Formula  Symmetry  System  Method  Result
iron metagermanate clinopyroxene(0 0 1) surface  C2/c, No. 15  7.5 Å film  r2SCAN  nearest-neighbor distance averaged over all atoms 1.791 Å; height difference between the highest and lowest nuclei in the film 6.372 Å; minimum interatomic distance 1.698 Å
PbSn2Te3  Immm  (010) surface, 9.5 Å film  HSE06  nearest-neighbor distance averaged over all atoms 3.102 Å; height difference between the highest and lowest nuclei in the film 6.373 Å; minimum interatomic distance 3.037 Å
Fr4RbBr5(1 0 0) surface  Immm, No. 71  10.2 Å film  HSE06  nearest-neighbor distance averaged over all atoms 3.527 Å; height difference between the highest and lowest nuclei in the film 7.744 Å; minimum interatomic distance 3.334 Å
HgGeSe  P21/m  (100) surface, 3.9 Å film  PBEsol  nearest-neighbor distance averaged over all atoms 2.687 Å; height difference between the highest and lowest nuclei in the film 2.192 Å; minimum interatomic distance 2.578 Å
YPt2GaGe  P4/nmm  (100) surface, 4.1 Å film  r2SCAN  nearest-neighbor distance averaged over all atoms 2.539 Å; height difference between the highest and lowest nuclei in the film 3.006 Å; minimum interatomic distance 2.445 Å
Ba2HgSbBi(1 0 0) surface  Cmc21, No. 36  4.9 Å film  r2SCAN  nearest-neighbor distance averaged over all atoms 3.031 Å; height difference between the highest and lowest nuclei in the film 7.545 Å; minimum interatomic distance 2.810 Å
Ag6Al  C2/m  (001) surface, 6.3 Å film  r2SCAN  nearest-neighbor distance averaged over all atoms 2.746 Å; height difference between the highest and lowest nuclei in the film 5.072 Å; minimum interatomic distance 2.692 Å
Rh3Al  I4/mmm  (100) surface, 7.6 Å film  r2SCAN  nearest-neighbor distance averaged over all atoms 2.603 Å; height difference between the highest and lowest nuclei in the film 5.633 Å; minimum interatomic distance 2.582 Å
MgCu2SiSe4(1 0 0) surface  I-42m, No. 121  8.5 Å film  r2SCAN  nearest-neighbor distance averaged over all atoms 2.311 Å; height difference between the highest and lowest nuclei in the film 8.651 Å; minimum interatomic distance 2.229 Å
ZrTiPdIn(1 1 0) surface  P4mm, No. 99  10.6 Å film  r2SCAN  nearest-neighbor distance averaged over all atoms 2.759 Å; height difference between the highest and lowest nuclei in the film 9.031 Å; minimum interatomic distance 2.576 Å
MgCdZn2Te4  R3m  (11-20) surface, 11.0 Å film  HSE06  nearest-neighbor distance averaged over all atoms 2.671 Å; height difference between the highest and lowest nuclei in the film 9.645 Å; minimum interatomic distance 2.595 Å
Ag5Cu(1 1 0) surface  P4/mmm, No. 123  4.0 Å film  r2SCAN  nearest-neighbor distance averaged over all atoms 2.711 Å; height difference between the highest and lowest nuclei in the film 2.116 Å; minimum interatomic distance 2.572 Å
GeO (germanous oxide)  Pmn21, No. 31  nanosheet, 1 layer  r2SCAN+rVV10  nearest-neighbor distance averaged over all atoms 1.933 Å; thickness t measured between outermost atomic centres 2.311 Å; a 2.956 Å; lattice parameter b 4.190 Å
CsCl-type VTc(1 1 0) surface  -  8.5 Å film  r2SCAN  nearest-neighbor distance averaged over all atoms 2.521 Å; height difference between the highest and lowest nuclei in the film 6.208 Å; minimum interatomic distance 2.508 Å
Rh2Pt(1 0 0) surface  I4/mmm, No. 139  8.1 Å film  r2SCAN  nearest-neighbor distance averaged over all atoms 2.601 Å; height difference between the highest and lowest nuclei in the film 6.605 Å; minimum interatomic distance 2.540 Å
Zr2NbSe6  C2/m, No. 12  nanosheet, 1 layer  r2SCAN+D3(BJ)  nearest-neighbor distance averaged over all atoms 2.644 Å; thickness t measured between outermost atomic centres 3.224 Å; a 3.682 Å; lattice parameter b 19.19 Å